Calculated properties

gas-phase dissociation WCpH → WCp + H / ωB97M-V//ωB97X-D3(BJ) (remark: not checked against measurements; a ground state's spin is unsure; a structure keeps a stray imaginary mode) / BDE(0 K) 3.63 eV
gas-phase dissociation GeH3(iPr) → GeH3 + iPr / CCSD(T)//ωB97X-D3(BJ) (remark: not checked against measurements) / BDE(0 K) 3.08 eV
gas-phase dissociation SeH(OEt) → SeH + OEt / ωB97M-V//ωB97X-D3(BJ) (remark: not checked against measurements; a structure keeps a stray imaginary mode) / BDE(0 K) 2.06 eV
gas-phase dissociation SnH2(OMe2) → SnH(OMe2) + H / PBE0-D3(BJ)//ωB97X-D3(BJ) (remark: not checked against measurements) / BDE(0 K) 2.64 eV
gas-phase dissociation Al(O)Me → AlMe + O / PBE0-D3(BJ)//ωB97X-D3(BJ) (remark: not checked against measurements) / BDE(0 K) 5.05 eV
the gas-phase dissociation Al(nPr)Cl → Al(nPr) + Cl / ωB97M-V//ωB97X-D3(BJ) (remark: not checked against measurements) / BDE(0 K) 3.61 eV
gas-phase dissociation GaMeI2 → GaI2 + CH3 / ωB97M-V//ωB97X-D3(BJ) (remark: not checked against measurements) / BDE(0 K) 2.98 eV
gas-phase dissociation As2 → As + As, parent molecule: diarsenic / B2GP-PLYP-D3(BJ)//ωB97X-D3(BJ) (remark: not checked against measurements) / BDE(0 K) 3.86 eV
gas-phase dissociation Nb(NtBu)F3 → Nb(NtBu)F2 + F / r²SCAN-D4//ωB97X-D3(BJ) (remark: not checked against measurements) / BDE(0 K) 6.25 eV
the gas-phase dissociation Ir(MeCp) → Ir + MeCp / B2GP-PLYP-D3(BJ)//ωB97X-D3(BJ) (remark: not checked against measurements; includes a large, rough spin-orbit shift) / BDE(0 K) 3.05 eV
gas-phase dissociation PH2(NHMe) → PH2 + NHMe / B2GP-PLYP-D3(BJ)//ωB97X-D3(BJ) (remark: not checked against measurements) / BDE(0 K) 2.99 eV
gas-phase dissociation Sn(allyl)Cl3 → Sn(allyl)Cl2 + Cl / r²SCAN-D4//ωB97X-D3(BJ) (remark: not checked against measurements) / BDE(0 K) 3.42 eV
loss of GeH<sub>3</sub> from Zr(GeH<sub>3</sub>)Cl<sub>3</sub> to give ZrCl<sub>3</sub> in the gas phase / ωB97M-V//ωB97X-D3(BJ) (remark: not checked against measurements) / BDE(0 K) 2.27 eV
gas-phase dissociation RhCp(CO)2 → Rh(CO)2 + Cp / B2GP-PLYP-D3(BJ)//ωB97X-D3(BJ) (remark: not checked against measurements) / BDE(0 K) 4.09 eV
the gas-phase dissociation WHF5 → WHF4 + F / ωB97M-V//ωB97X-D3(BJ) (remark: not checked against measurements) / BDE(0 K) 4.22 eV
dissociation of SiOBr into SiBr and O in the gas phase / CCSD(T)//ωB97X-D3(BJ) (remark: not checked against measurements) / BDE(0 K) 5.57 eV
loss of NH<sub>2</sub> from GaCl(NH<sub>2</sub>)<sub>2</sub> to give GaCl(NH<sub>2</sub>) in the gas phase / ωB97M-V//ωB97X-D3(BJ) (remark: not checked against measurements) / BDE(0 K) 3.76 eV
gas-phase dissociation Ti(NHMe)(OMe)3 → Ti(OMe)3 + NHMe / PBE0-D3(BJ)//ωB97X-D3(BJ) (remark: not checked against measurements) / BDE(0 K) 3.06 eV
loss of AsH<sub>3</sub> from WOCl<sub>4</sub>(AsH<sub>3</sub>) to give WOCl<sub>4</sub> in the gas phase / ωB97M-V//ωB97X-D3(BJ) (remark: not checked against measurements) / BDE(0 K) 0.32 eV
gas-phase dissociation GaMeI → GaMe + I / B2GP-PLYP-D3(BJ)//ωB97X-D3(BJ) (remark: not checked against measurements) / BDE(0 K) 1.78 eV
gas-phase dissociation Mo(OMe)4 → Mo(OMe)3 + OCH3 / PBE0-D3(BJ)//ωB97X-D3(BJ) (remark: not checked against measurements; a ground state's spin is unsure) / BDE(0 K) 2.92 eV
dissociation of CoO(OH)<sub>2</sub> into Co(OH)<sub>2</sub> and O in the gas phase / CCSD(T)//ωB97X-D3(BJ) (remark: not checked against measurements; some of this molecule's thresholds have a large triples correction) / BDE(0 K) 2.61 eV
gas-phase dissociation Se(NH2)(NEtMe) → Se(NH2) + NEtMe / r²SCAN-D4//ωB97X-D3(BJ) (remark: not checked against measurements) / BDE(0 K) 1.70 eV
gas-phase dissociation InMe3(OH2) → InMe3 + H2O / ωB97M-V//ωB97X-D3(BJ) (remark: not checked against measurements) / BDE(0 K) 0.40 eV
gas-phase dissociation SnHEt2 → SnEt2 + H / B2GP-PLYP-D3(BJ)//ωB97X-D3(BJ) (remark: not checked against measurements) / BDE(0 K) 1.88 eV
the gas-phase dissociation CoEt(CO)3 → CoEt(CO)2 + CO / ωB97M-V//ωB97X-D3(BJ) (remark: not checked against measurements) / BDE(0 K) 0.94 eV
the gas-phase dissociation SeH → Se + H / B2GP-PLYP-D3(BJ)//ωB97X-D3(BJ) (remark: not checked against measurements) / BDE(0 K) 3.11 eV
dissociation of TaOCl<sub>2</sub> into TaCl<sub>2</sub> and O in the gas phase / ωB97M-V//ωB97X-D3(BJ) (remark: not checked against measurements; a ground state's spin is unsure) / BDE(0 K) 8.04 eV
gas-phase dissociation SiMe2(NiPr2) → SiMe2 + NiPr2 / PBE0-D3(BJ)//ωB97X-D3(BJ) (remark: not checked against measurements) / BDE(0 K) 2.85 eV
gas-phase dissociation SnMe(NMe2) → Sn(NMe2) + CH3 / B2GP-PLYP-D3(BJ)//ωB97X-D3(BJ) (remark: not checked against measurements) / BDE(0 K) 2.39 eV
dissociation of VCl<sub>2</sub> into VCl and Cl in the gas phase / B2GP-PLYP-D3(BJ)//ωB97X-D3(BJ) (remark: not checked against measurements) / BDE(0 K) 4.79 eV
dissociation of HfCl<sub>2</sub>(OH)<sub>2</sub> into HfCl(OH)<sub>2</sub> and Cl in the gas phase / PBE0-D3(BJ)//ωB97X-D3(BJ) (remark: not checked against measurements) / BDE(0 K) 5.26 eV